Relaxed structures from a DFT study of these cases:
- an O vacancy with added Cl near the interface of monoclinic HfO2(001) on amorphous SiO2
- an O vacancy near the interface of monoclinic HfO2(001) on amorphous SiO2

They can include metastable forms and reference structures, such as a clean host or a free molecule. Learned potentials proposed many of the starting structures, and made any amorphous part.

A periodic cell (ClHf50O177Si39, net moment 1 μB), relaxed in r2SCAN:
267
Lattice="11.4649 0 0 0.1224 11.5557 0 0 0 26.6217" pbc="T T T"
O 0.534 4.085 0.046
O 10.493 1.841 0.097
O 2.882 8.649 0.088
O 7.942 8.844 0.104
O 3.453 11.326 0.082
O 1.176 6.736 0.2
O 6.162 4.168 0.289
O 2.785 2.303 0.509
O 9.652 5.303 0.522
O 0.592 9.32 0.512
O 7.454 0.257 0.625
Hf 5.68 11.41 0.693
O 5.461 7.019 0.758
Hf 3.55 6.788 0.956
Hf 10 9.025 0.974
Hf 0.784 2.242 1.215
Hf 7.768 4.499 1.231
Hf 9.129 0.793 1.4
Hf 4.74 3.201 1.381
Hf 2.419 10.109 1.547
Hf 0.144 5.59 1.579
O 3.622 4.902 1.741
Hf 6.835 7.992 1.673
O 1.2 0.322 1.766
O 8.318 2.696 1.798
O 5.873 9.735 1.888
O 10.642 7.362 1.992
O 5.491 1.458 2.362
O 10.146 10.699 2.398
O 0.931 3.782 2.537
O 7.765 6.174 2.452
O 3.311 8.369 2.564
O 10.826 1.759 2.732
O 8.628 8.682 2.716
O 6.309 4.034 2.811
O 1.701 6.289 2.805
O 3.882 10.983 2.763
O 3.571 2.869 3.233
O 10.35 5.131 3.231
O 8.162 0.573 3.289
O 1.271 9.753 3.273
O 5.914 7.596 3.498
Hf 0.232 0.018 3.65
Hf 7.163 2.311 3.683
Hf 2.642 4.633 3.69
Hf 9.514 6.986 3.706
Hf 4.862 9.366 3.744
Hf 3.998 1.067 4.027
Hf 10.881 3.366 4.149
Hf 1.8 7.945 4.126
Hf 8.69 10.313 4.097
Hf 6.342 5.699 4.165
O 1.96 0.809 4.393
O 8.876 3.058 4.49
O 4.343 5.413 4.461
O 11.252 7.581 4.548
O 6.678 10.05 4.452
O 5.895 1.327 5.038
O 10.576 10.565 5.044
O 1.337 3.65 5.092
O 8.245 5.944 5.103
O 3.679 8.261 5.157
O 11.172 1.483 5.327
O 4.396 10.74 5.342
O 6.622 3.796 5.372
O 2.088 6.096 5.403
O 8.974 8.404 5.361
O 3.625 2.05 5.907
O 1.397 8.981 5.922
O 8.311 11.299 5.939
O 10.524 4.389 5.957
O 5.983 6.6 6.05
Hf 1.62 1.758 6.272
Hf 8.503 4.064 6.34
Hf 10.879 8.644 6.328
Hf 6.306 10.981 6.296
Hf 3.955 6.37 6.372
Hf 9.93 0.44 6.711
Hf 5.352 2.762 6.718
Hf 3.147 9.661 6.741
Hf 0.8 5.082 6.776
Hf 7.723 7.367 6.774
O 2.164 11.454 7.017
O 8.975 2.236 7.11
O 4.387 4.539 7.117
O 6.748 9.149 7.095
O 11.34 6.877 7.211
O 10.917 10.291 7.646
O 6.255 1.059 7.671
O 1.687 3.372 7.7
O 8.604 5.674 7.748
O 4.047 7.969 7.766
O 0.139 1.313 7.929
O 4.816 10.537 7.932
O 7.046 3.644 7.973
O 2.48 5.936 8.03
O 9.379 8.221 8.017
O 4.329 2.454 8.548
O 2.055 9.318 8.516
O 8.89 0.112 8.552
O 11.196 4.739 8.604
O 6.704 7.083 8.669
Hf 1.143 11.142 8.842
Hf 7.946 1.896 8.93
Hf 5.708 8.838 8.947
Hf 3.357 4.226 8.97
Hf 10.259 6.535 9.045
Hf 4.776 0.617 9.296
Hf 9.416 9.834 9.344
Hf 0.211 2.923 9.354
Hf 7.122 5.239 9.402
Hf 2.547 7.561 9.447
O 2.765 0.271 9.631
O 7.446 9.579 9.732
O 9.675 2.562 9.772
O 5.101 4.968 9.819
O 0.572 7.099 9.898
O 11.332 10.109 10.19
O 6.667 0.822 10.281
O 2.076 3.179 10.297
O 8.971 5.459 10.383
O 4.468 7.759 10.397
O 0.509 0.994 10.525
O 7.263 3.419 10.505
O 5.194 10.24 10.53
O 2.846 5.612 10.647
O 9.737 7.939 10.709
O 4.399 1.606 11.077
O 2.158 8.796 11.136
O 11.281 3.887 11.226
O 9.048 10.989 11.178
Hf 2.399 1.192 11.491
Hf 9.191 3.673 11.504
O 6.728 6.138 11.522
Hf 4.736 5.896 11.638
Hf 7.121 10.494 11.629
Hf 0.175 8.152 11.706
Hf 6.25 2.218 11.811
Hf 10.885 11.365 11.766
Hf 3.917 9.425 11.905
Hf 1.577 4.564 12.032
O 3.097 11.114 12.313
Hf 8.437 7.022 12.352
O 7.58 8.776 12.35
O 5.008 3.848 12.461
O 1.494 6.82 12.609
O 11.076 9.727 12.72
O 2.556 2.847 12.831
O 7.351 0.691 13.023
O 4.038 7.671 13.027
O 0.779 0.53 13.105
O 9.315 4.937 13.076
O 5.541 10.524 13.101
O 10.509 7.027 13.156
O 7.441 3.169 13.264
O 3.31 5.344 13.303
Cl 10.066 1.977 13.457
Si 4.016 3.078 13.526
O 4.819 1.581 13.614
O 0.457 4.715 13.646
Si 2.753 6.837 13.625
Si 8.039 1.853 13.94
Si 10.576 5.537 13.921
Si 5.052 0.04 14.258
O 8.068 6.939 14.333
O 1.646 9.737 14.273
Si 0.883 11.2 14.45
O 3.936 10.965 15.044
O 10.833 10.974 15.044
O 3.831 3.438 15.052
O 2.325 7.342 15.11
O 6.088 0.252 15.48
O 8.037 1.804 15.549
O 10.401 5.367 15.53
O 8.977 9.102 15.542
Si 1.635 8.74 15.567
O 1.55 0.364 15.689
Si 8.211 7.666 15.744
O 11.547 8.621 15.986
Si 10.366 9.751 16.017
Si 2.932 11.082 16.29
Si 6.715 1.384 16.434
O 6.749 7.89 16.381
Si 4.424 3.564 16.53
O 5.791 2.697 16.634
O 2.469 9.567 16.702
O 4.642 5.142 16.753
O 8.992 6.878 16.96
Si 10.223 5.841 17.064
O 3.454 0.329 17.52
O 3.3 2.991 17.534
O 10.209 10.327 17.507
O 0.105 6.573 17.589
O 4.541 7.691 17.629
Si 6.048 8.298 17.76
O 7.06 0.771 17.876
Si 4.146 6.144 17.925
O 6.223 9.889 17.895
O 2.572 6.004 18.138
O 9.982 4.672 18.206
Si 3.011 1.645 18.371
O 1.447 1.523 18.72
Si 1.157 6.375 18.79
Si 6.939 11.011 18.812
O 6.64 7.663 19.146
Si 9.999 10.54 19.085
O 4.951 5.644 19.235
O 8.4 10.588 19.389
O 10.624 0.345 19.514
O 1.318 7.723 19.645
O 3.964 1.694 19.659
Si 10.681 4.367 19.671
O 0.618 5.178 19.73
Si 0.308 1.416 19.872
O 10.998 2.817 19.939
O 10.708 9.339 19.915
Si 6.122 6.414 20.032
O 5.872 11.268 19.996
O 7.362 5.435 20.31
Si 0.694 8.916 20.509
O 1.759 10.15 20.476
Si 4.764 0.771 20.714
O 9.773 4.838 20.926
O 1.086 1.007 21.255
O 5.799 1.725 21.494
Si 8.307 5.004 21.548
O 5.452 6.824 21.461
O 3.598 0.041 21.601
Si 2.125 11.257 21.622
O 5.204 4.204 21.983
O 7.729 3.585 22.141
O 0.521 8.47 22.061
Si 6.224 3.002 22.364
Si 5.023 5.712 22.559
O 8.283 6.186 22.682
O 3.534 5.846 23.107
O 1.665 10.609 23.054
Si 0.712 9.317 23.424
O 5.993 5.843 23.849
O 6.053 2.47 23.892
Si 7.391 6.609 23.988
O 10.736 9.781 23.964
O 7.118 8.175 24.25
O 10.137 0.691 24.32
O 11.234 2.984 24.408
O 1.709 4.677 24.357
O 8.258 10.436 24.505
O 3.528 1.437 24.584
Si 3.217 5.183 24.561
O 1.324 8.392 24.597
O 10.71 5.504 24.748
Si 9.791 10.767 24.806
Si 4.807 2.435 24.899
O 4.144 3.898 24.927
Si 0.33 4.358 25.058
Si 11.093 1.609 25.199
O 8.145 6.028 25.306
Si 7.264 9.419 25.297
O 1.128 1.071 25.665
O 3.451 6.228 25.712
O 5.929 10.196 25.725
Si 9.69 6.219 25.773
Si 2.761 1.097 25.975
O 10.143 7.729 26.001
Si 1.381 8.22 26.196
O 5.22 1.834 26.368
O 9.97 10.773 26.422

A periodic cell (ClHf50O177Si39, charge -2, net moment 1 μB), relaxed in r2SCAN:
267
Lattice="11.4649 0 0 0.1224 11.5557 0 0 0 26.6217" pbc="T T T"
O 10.511 1.819 0.109
O 0.513 4.129 0.084
O 2.855 8.657 0.091
O 7.911 8.825 0.089
O 3.452 11.319 0.092
O 1.17 6.741 0.206
O 6.099 4.191 0.287
O 2.738 2.285 0.456
O 9.593 5.308 0.528
O 0.555 9.314 0.519
O 7.431 0.263 0.597
Hf 5.671 11.415 0.681
O 5.399 7.016 0.8
Hf 3.477 6.784 0.983
Hf 9.965 9.027 0.976
Hf 7.709 4.5 1.232
Hf 0.794 2.247 1.31
Hf 9.129 0.798 1.388
Hf 4.692 3.193 1.377
Hf 0.089 5.59 1.587
Hf 2.39 10.109 1.56
O 3.566 4.886 1.735
Hf 6.79 7.996 1.674
O 1.152 0.286 1.757
O 8.231 2.691 1.772
O 5.84 9.744 1.882
O 10.601 7.374 1.994
O 5.44 1.456 2.351
O 10.102 10.683 2.387
O 7.714 6.173 2.457
O 0.874 3.87 2.572
O 3.287 8.373 2.566
O 10.614 1.756 2.703
O 8.581 8.681 2.713
O 6.251 4.032 2.813
O 1.687 6.321 2.79
O 3.842 10.982 2.779
O 3.49 2.854 3.216
O 10.292 5.138 3.239
O 8.097 0.559 3.265
O 1.234 9.755 3.277
O 5.885 7.607 3.508
Hf 0.215 0.083 3.621
Hf 7.134 2.303 3.665
Hf 2.585 4.64 3.692
Hf 9.475 6.986 3.705
Hf 4.828 9.374 3.75
Hf 3.958 1.067 4.033
Hf 10.864 3.333 4.13
Hf 1.755 7.967 4.119
Hf 8.663 10.323 4.085
Hf 6.299 5.701 4.164
O 6.643 10.061 4.448
O 1.964 0.74 4.461
O 8.832 3.048 4.492
O 4.3 5.416 4.454
O 11.209 7.586 4.55
O 5.858 1.336 5.031
O 10.541 10.583 5.043
O 1.317 3.636 5.11
O 8.203 5.95 5.107
O 3.633 8.27 5.152
O 11.153 1.496 5.334
O 6.585 3.809 5.377
O 2.038 6.089 5.399
O 8.933 8.41 5.358
O 4.369 10.742 5.351
O 3.594 2.062 5.911
O 10.491 4.391 5.939
O 1.352 8.982 5.93
O 8.272 11.324 5.922
O 5.936 6.605 6.043
Hf 1.594 1.739 6.288
Hf 8.478 4.066 6.326
Hf 10.834 8.654 6.326
Hf 6.271 10.987 6.292
Hf 3.905 6.376 6.359
Hf 9.898 0.433 6.705
Hf 5.318 2.769 6.709
Hf 3.093 9.681 6.742
Hf 0.758 5.063 6.773
Hf 7.684 7.363 6.769
O 8.973 2.26 7.131
O 4.351 4.551 7.116
O 6.695 9.14 7.069
O 2.118 11.455 7.059
O 11.303 6.87 7.205
O 6.214 1.073 7.66
O 1.646 3.362 7.712
O 8.567 5.672 7.746
O 3.987 7.974 7.748
O 10.878 10.298 7.653
O 4.776 10.552 7.927
O 0.091 1.301 7.957
O 7.01 3.644 7.983
O 2.433 5.931 8.023
O 9.341 8.224 8.004
O 8.82 0.107 8.517
O 4.287 2.464 8.538
O 2.008 9.324 8.518
O 11.131 4.705 8.614
O 6.647 7.054 8.65
Hf 7.904 1.902 8.917
Hf 5.652 8.833 8.913
Hf 1.074 11.131 8.908
Hf 3.313 4.226 8.958
Hf 10.23 6.55 9.026
Hf 4.722 0.643 9.308
Hf 0.167 2.886 9.367
Hf 7.073 5.225 9.404
Hf 2.498 7.57 9.44
Hf 9.37 9.855 9.36
O 2.701 0.328 9.633
O 7.385 9.523 9.694
O 5.08 4.929 9.827
O 9.635 2.445 9.886
O 0.531 7.084 9.893
O 11.248 10.105 10.223
O 6.634 0.879 10.258
O 2.021 3.182 10.288
O 8.944 5.465 10.367
O 4.433 7.758 10.363
O 7.318 3.376 10.548
O 5.13 10.255 10.488
O 0.426 0.984 10.583
O 2.833 5.608 10.628
O 9.694 7.935 10.685
O 4.369 1.63 11.089
O 2.094 8.818 11.089
O 8.926 10.978 11.138
O 11.256 3.875 11.254
Hf 2.325 1.213 11.519
Hf 9.222 3.755 11.485
O 6.716 6.144 11.498
Hf 4.728 5.908 11.628
Hf 7.008 10.419 11.593
Hf 0.13 8.239 11.673
Hf 6.23 2.14 11.907
Hf 3.876 9.436 11.887
Hf 10.704 11.456 11.927
Hf 1.579 4.591 12.015
O 3.021 11.122 12.257
Hf 8.425 7.042 12.356
O 7.587 8.765 12.387
O 5.126 3.892 12.546
O 1.481 6.891 12.564
O 10.98 9.766 12.745
O 8.179 2.558 12.821
O 2.588 2.904 12.809
O 6.698 0.444 12.927
O 4.04 7.627 12.941
O 0.697 0.606 13.142
O 9.313 4.976 13.077
O 10.48 7.085 13.127
O 5.371 10.186 13.122
O 3.282 5.346 13.255
Si 4.038 3.127 13.544
O 4.859 1.685 13.62
O 0.493 4.862 13.614
Si 2.739 6.851 13.566
Si 8.993 1.515 13.925
Si 10.581 5.61 13.907
Si 5.311 0.026 14.048
O 1.664 9.81 14.228
O 8.055 6.9 14.348
Si 0.901 11.279 14.488
Cl 10.622 2.612 14.73
O 4.021 11.266 14.868
O 3.816 3.531 15.058
O 2.395 7.388 15.054
O 10.9 10.956 15.138
O 8.111 1.686 15.339
O 6.194 0.064 15.427
O 10.463 5.536 15.519
Si 1.78 8.82 15.52
O 9.14 8.967 15.552
O 1.616 0.4 15.708
Si 8.239 7.619 15.758
O 0.276 8.665 16.082
Si 10.476 9.696 16.058
Si 6.838 1.286 16.237
Si 3.11 11.186 16.153
O 6.785 7.942 16.369
O 5.865 2.602 16.45
Si 4.532 3.52 16.49
O 2.74 9.63 16.549
O 4.774 5.092 16.803
O 8.913 6.784 17.015
Si 10.22 5.842 17.079
O 3.561 0.353 17.48
O 3.419 2.99 17.536
O 10.221 10.244 17.543
O 4.571 7.652 17.603
O 7.15 0.745 17.747
O 11.519 6.615 17.659
Si 6.063 8.296 17.75
Si 4.166 6.109 17.908
O 6.237 9.878 17.923
O 2.572 5.997 18.066
O 10.032 4.619 18.176
Si 3.078 1.638 18.337
O 1.503 1.53 18.671
Si 6.99 11.048 18.744
Si 1.177 6.366 18.78
O 6.64 7.638 19.136
Si 10.03 10.526 19.101
O 4.894 5.657 19.282
O 8.431 10.621 19.391
O 10.694 0.323 19.49
O 3.96 1.696 19.678
Si 10.713 4.336 19.65
O 0.65 5.154 19.717
O 1.36 7.694 19.666
Si 0.377 1.4 19.831
O 11.05 2.794 19.938
O 5.938 11.345 19.937
Si 6.107 6.407 20.034
O 10.73 9.33 19.954
O 7.343 5.414 20.296
Si 0.724 8.893 20.519
O 1.798 10.118 20.465
Si 4.798 0.774 20.696
O 9.767 4.81 20.884
O 1.161 0.99 21.212
O 5.8 1.726 21.516
Si 8.306 4.992 21.525
O 5.466 6.83 21.474
Si 2.177 11.231 21.6
O 3.779 11.544 21.575
O 5.196 4.206 21.977
O 7.725 3.585 22.141
O 0.551 8.456 22.071
Si 6.216 3.009 22.377
Si 5.016 5.712 22.561
O 8.281 6.183 22.652
O 1.701 10.597 23.031
O 3.529 5.858 23.108
Si 0.723 9.33 23.423
O 5.996 5.831 23.841
O 6.038 2.491 23.905
O 10.744 9.82 23.929
Si 7.388 6.609 23.964
O 7.107 8.174 24.219
O 10.107 0.717 24.335
O 11.312 2.954 24.447
O 1.679 4.745 24.373
O 8.255 10.418 24.481
O 3.525 1.413 24.576
Si 3.199 5.203 24.57
O 1.307 8.405 24.605
O 10.665 5.458 24.755
Si 9.782 10.78 24.792
Si 4.778 2.434 24.902
O 4.1 3.891 24.9
Si 0.326 4.356 25.097
Si 11.124 1.574 25.229
O 8.127 6.029 25.282
Si 7.251 9.415 25.281
O 1.124 0.899 25.571
O 3.463 6.238 25.719
O 5.916 10.193 25.699
Si 9.664 6.209 25.773
Si 2.72 1.055 25.95
O 10.128 7.717 25.989
Si 1.355 8.227 26.207
O 5.206 1.847 26.366
O 9.949 10.758 26.405

A periodic cell (ClHf50O177Si39, net moment 1 μB), relaxed in r2SCAN:
267
Lattice="11.4649 0 0 0.1224 11.5557 0 0 0 26.6217" pbc="T T T"
O 10.495 1.848 0.11
O 0.532 4.09 0.057
O 2.894 8.647 0.104
O 7.948 8.832 0.103
O 3.457 11.331 0.082
O 1.181 6.742 0.213
O 6.191 4.165 0.294
O 2.801 2.309 0.51
O 9.654 5.319 0.513
O 0.603 9.329 0.522
O 7.464 0.256 0.641
Hf 5.692 11.409 0.688
O 5.468 7.016 0.781
Hf 3.555 6.788 0.983
Hf 10.012 9.029 0.98
Hf 0.795 2.251 1.217
Hf 7.789 4.501 1.246
Hf 9.142 0.795 1.41
Hf 4.761 3.198 1.369
Hf 0.155 5.598 1.584
Hf 2.436 10.117 1.553
Hf 6.849 7.993 1.679
O 1.215 0.329 1.767
O 8.333 2.697 1.809
O 3.648 4.897 1.752
O 5.891 9.737 1.893
O 10.657 7.37 2.002
O 5.511 1.466 2.358
O 10.162 10.705 2.409
O 0.949 3.792 2.54
O 7.785 6.18 2.467
O 3.331 8.38 2.58
O 10.843 1.772 2.734
O 8.643 8.689 2.724
O 6.328 4.042 2.821
O 1.732 6.296 2.801
O 3.903 10.991 2.764
O 3.592 2.871 3.231
O 10.37 5.143 3.24
O 8.186 0.583 3.311
O 1.288 9.76 3.277
O 5.936 7.603 3.511
Hf 0.25 0.027 3.647
Hf 7.186 2.323 3.693
Hf 2.671 4.636 3.688
Hf 9.534 6.996 3.715
Hf 4.885 9.374 3.749
Hf 4.026 1.074 4.026
Hf 1.824 7.955 4.131
Hf 8.708 10.317 4.106
Hf 10.903 3.375 4.152
Hf 6.365 5.705 4.175
O 1.984 0.818 4.389
O 8.897 3.092 4.484
O 4.367 5.42 4.471
O 6.699 10.058 4.461
O 11.277 7.584 4.557
O 5.922 1.33 5.046
O 10.597 10.574 5.046
O 1.361 3.664 5.088
O 8.271 5.949 5.119
O 3.706 8.268 5.167
O 11.19 1.492 5.31
O 4.42 10.749 5.347
O 6.644 3.803 5.384
O 2.116 6.113 5.406
O 8.999 8.408 5.375
O 3.652 2.069 5.903
O 1.422 9.002 5.918
O 10.556 4.387 5.985
O 8.335 11.275 5.965
O 6.013 6.606 6.063
Hf 1.643 1.776 6.254
Hf 8.527 4.081 6.347
Hf 10.906 8.662 6.332
Hf 6.329 10.981 6.309
Hf 3.984 6.384 6.379
Hf 9.958 0.448 6.702
Hf 5.376 2.763 6.724
Hf 3.173 9.672 6.744
Hf 0.834 5.119 6.776
Hf 7.755 7.365 6.794
O 2.205 11.475 7.012
O 8.953 2.221 7.059
O 4.423 4.55 7.125
O 6.765 9.14 7.105
O 11.382 6.912 7.231
O 10.947 10.303 7.64
O 6.282 1.062 7.685
O 1.72 3.398 7.686
O 8.647 5.679 7.769
O 4.074 7.985 7.778
O 0.166 1.343 7.882
O 4.844 10.547 7.944
O 7.07 3.661 7.995
O 2.516 5.962 8.033
O 9.406 8.226 8.041
O 2.072 9.334 8.51
O 8.957 0.147 8.582
O 4.352 2.451 8.554
O 11.294 4.822 8.641
O 6.733 7.063 8.694
Hf 1.172 11.164 8.821
Hf 7.98 1.919 8.907
Hf 3.4 4.242 8.967
Hf 5.731 8.836 8.957
Hf 10.315 6.576 9.082
Hf 4.797 0.621 9.318
Hf 0.255 2.963 9.303
Hf 7.18 5.236 9.434
Hf 9.444 9.847 9.362
Hf 2.569 7.589 9.466
O 9.7 2.695 9.648
O 2.792 0.272 9.656
O 7.461 9.58 9.726
O 5.166 4.915 9.857
O 0.599 7.189 9.962
O 11.334 10.227 10.195
O 6.703 0.846 10.309
O 2.118 3.214 10.281
O 0.545 1.1 10.411
O 9.038 5.468 10.394
O 4.501 7.755 10.413
O 5.211 10.245 10.537
O 7.398 3.327 10.557
O 2.9 5.633 10.62
O 9.799 8.004 10.767
O 4.426 1.627 11.103
O 2.198 8.885 11.122
O 11.338 3.856 11.247
O 9.045 10.917 11.181
Hf 2.388 1.21 11.506
O 6.785 6.125 11.509
Hf 10.685 0.15 11.621
Hf 9.312 3.666 11.56
Hf 4.785 5.922 11.627
Hf 7.148 10.476 11.637
Hf 6.26 2.197 11.843
Hf 0.231 8.314 11.77
Hf 3.942 9.468 11.941
Hf 1.633 4.599 12.006
O 3.141 11.164 12.35
Hf 8.482 7.028 12.363
O 7.561 8.75 12.358
O 5.101 3.845 12.525
O 1.547 6.868 12.536
O 11.183 10.046 12.722
O 2.603 2.879 12.809
O 0.746 0.571 12.944
O 9.455 5.047 13.032
O 4.068 7.697 13.039
O 7.431 0.744 13.052
O 7.723 3.156 13.081
O 5.593 10.569 13.09
O 3.358 5.359 13.24
O 10.576 7.181 13.234
Si 4.044 3.097 13.545
O 0.547 4.822 13.636
Si 2.779 6.842 13.593
O 4.864 1.606 13.65
Si 10.678 5.653 13.935
Si 8.153 1.893 13.992
Cl 10.193 2.081 14.045
O 1.588 9.453 14.077
Si 0.649 10.89 14.073
Si 5.036 0.037 14.266
O 8.022 6.882 14.315
O 3.891 10.908 14.936
O 10.702 10.771 14.974
O 3.794 3.468 15.056
O 2.325 7.208 15.105
O 1.362 0.119 15.328
O 6.025 0.216 15.522
O 10.485 5.449 15.533
Si 1.596 8.614 15.49
O 7.811 1.969 15.56
O 8.922 8.938 15.693
Si 8.1 7.536 15.771
O 11.522 8.483 15.945
Si 10.338 9.615 16.032
Si 2.751 11.038 16.063
O 6.622 7.817 16.35
Si 6.586 1.389 16.469
Si 4.278 3.556 16.579
O 2.413 9.514 16.561
O 5.589 2.624 16.763
O 4.546 5.121 16.825
O 8.772 6.625 16.962
Si 10.132 5.771 17.081
O 3.192 0.369 17.277
O 3.084 3.011 17.518
O 10.276 10.229 17.52
O 4.412 7.699 17.601
Si 5.928 8.283 17.718
O 11.328 6.635 17.754
O 6.135 9.872 17.84
O 7.026 0.743 17.874
Si 3.993 6.166 17.932
O 2.404 6.033 18.047
O 9.975 4.51 18.13
Si 2.834 1.597 18.262
O 1.295 1.471 18.698
Si 1.033 6.344 18.821
Si 6.89 10.959 18.773
O 6.512 7.663 19.114
Si 9.958 10.447 19.077
O 4.739 5.72 19.298
O 8.346 10.476 19.311
O 3.867 1.537 19.489
O 10.522 0.269 19.553
Si 10.616 4.28 19.634
O 0.568 5.069 19.701
O 1.268 7.634 19.742
Si 0.203 1.348 19.886
O 10.886 2.744 20
Si 5.991 6.437 20.026
O 10.647 9.263 19.95
O 5.853 11.227 19.985
O 7.224 5.431 20.254
Si 0.635 8.86 20.55
O 1.699 10.095 20.481
Si 4.69 0.734 20.618
O 9.666 4.843 20.816
O 1.023 0.955 21.248
O 5.66 1.781 21.364
O 3.549 0.02 21.55
Si 8.21 4.997 21.462
O 5.411 6.862 21.489
Si 2.082 11.219 21.604
O 5.137 4.238 21.989
O 7.648 3.569 22.051
O 0.474 8.445 22.109
Si 6.139 3 22.287
Si 4.992 5.743 22.582
O 8.227 6.169 22.61
O 1.66 10.588 23.055
O 3.513 5.881 23.153
Si 0.706 9.308 23.45
O 6.006 2.416 23.804
O 5.983 5.858 23.859
Si 7.393 6.608 23.95
O 10.742 9.784 24.008
O 7.138 8.176 24.231
O 10.133 0.698 24.334
O 11.21 2.996 24.421
O 1.735 4.621 24.381
O 8.259 10.442 24.519
O 3.513 1.438 24.579
Si 3.228 5.168 24.588
O 1.338 8.389 24.615
O 10.754 5.532 24.752
Si 9.79 10.777 24.826
Si 4.809 2.416 24.87
O 4.183 3.895 24.927
Si 0.339 4.358 25.066
Si 11.087 1.62 25.209
O 8.181 6.029 25.247
Si 7.271 9.408 25.294
O 1.127 1.09 25.676
O 5.937 10.184 25.731
O 3.449 6.198 25.755
Si 9.706 6.232 25.759
Si 2.762 1.103 25.977
O 10.154 7.74 26.008
Si 1.392 8.225 26.212
O 5.242 1.827 26.341
O 9.969 10.785 26.443
